1. Mg3H(BH4)5 (Cc): r2SCAN mass density 0.81 g/cm3, formation energy ΔEcp relative to the most competing phases 9 meV per atom, cohesive energy per atom 3.18 eV per atom